crystal & symmetry & case & functional & remark & defect formation energy [eV] \\
\hline
Ta$_{13}$Cr$_{3}$ & Amm2 & neutral vacant tantalum site (site 3 of 7), 32-atom supercell, Ta-rich conditions & DFT-r2SCAN & - & 3.35 \\
V2Rh9Al & P4/mmm & neutral Rh-on-V antisite, 48-atom cell, from the pure elements & r2SCAN+D3(BJ)-ATM & - & 1.94 \\
Ti$_{3}$GaC & Cmmm & neutral native titanium interstitial, supercell size: 30 atoms, reference: pure elements & DFT (LDA) & doubtful: it includes the strain energy of another functional's geometry & 1.30 \\
NaBa$_{3}$SbO$_{6}$ & R$\bar{3}$c & neutral sodium-on-barium antisite, supercell size: 44 atoms, reference: pure elements & LAK & doubtful: it includes the strain energy of another functional's geometry & 4.57 \\
Nb$_{7}$Rh & R$\bar{3}$m & neutral vacant rhodium site, 32-atom supercell, Nb-rich conditions & MACE-MPA-0 (machine-learned potential) & - & 2.53 \\
copper indium telluride & R3m & neutral native copper interstitial, supercell size: 28 atoms, reference: pure elements & DFT-HSE06 & doubtful: it includes the strain energy of another functional's geometry & 0.82 \\
MgHgSeTe & Pmm2 & neutral tellurium-on-selenium antisite, supercell size: 32 atoms, reference: pure elements & DFT (LDA) & doubtful: it includes the strain energy of another functional's geometry & 0.27 \\
In$_{5}$Al$_{3}$P$_{7}$Sb & Pm & neutral indium-on-phosphorus antisite (site 7 of 7), supercell size: 32 atoms, reference: pure elements & DFT-PBEsol & doubtful & 2.28 \\
ordered Sn$_{0.25}$Si$_{0.25}$Ge$_{0.5}$ & Pm & neutral vacant germanium site (next to 2 Si and 2 Sn), supercell size: 32 atoms, reference: pure elements & DFT (LDA) & doubtful: it includes the strain energy of another functional's geometry & 2.36 \\
Ti$_{5}$Ru$_{6}$Al & Immm & neutral vacant titanium site (site 1 of 3), supercell size: 24 atoms, reference: pure elements & AM05 & doubtful: it includes the strain energy of another functional's geometry & 5.36 \\
YPd$_{9}$In$_{2}$ & P4/mmm & neutral interstitial nitrogen atom, supercell size: 24 atoms, reference: pure elements & vdW-DF2 & doubtful: it includes the strain energy of another functional's geometry & 2.81 \\
CoPt$_{6}$Ni$_{5}$ & P4/mmm & neutral vacant cobalt site, supercell size: 48 atoms, reference: pure elements & DFT-r2SCAN & - & 1.18 \\
SrRh$_{6}$GeAs$_{3}$ & P$\bar{6}$m2 & neutral vacant rhodium site (11-fold site), supercell size: 33 atoms, reference: pure elements & MACE-MPA-0 (machine-learned potential) & - & 1.36 \\
Mg$_{4}$Sc$_{5}$Au & P4/mmm & neutral vacant scandium site (site 1 of 3), supercell size: 40 atoms, reference: pure elements & PET-OMAD-S (machine-learned potential) & - & 1.29 \\
Sn$_{2}$Ge$_{3}$SSe$_{4}$ & Cm & neutral vacant germanium site (site 2 of 3), supercell size: 30 atoms, reference: pure elements & TM & doubtful: it includes the strain energy of another functional's geometry & 0.19 \\
Au$_{12}$In$_{3}$Bi & Amm2 & neutral vacant indium site (site 2 of 2), supercell size: 32 atoms, reference: pure elements & PET-OMat-S (machine-learned potential) & - & 1.15 \\